First-principles data

| crystal | case | functional | remark | smallest bonded Si–Cl distance [angstrom] | longest Si–Cl bond length [angstrom] | Si-Si bond distance [angstrom] | height z (z = 0 at the top heavy atom of the adsorbate-free surface) [angstrom] |
|---|---|---|---|---|---|---|---|
| p(2×2) asymmetric-dimer reconstruction of clean Ge(100) | Si atom (bonded to 3 Cl and Si) of intact adsorbed Si2Cl6, coverage 0.78 per nm² | r2SCAN+rVV10 | at best metastable, as a reacted form is lower | 2.04 | 2.21 | 2.42 | 2.8 |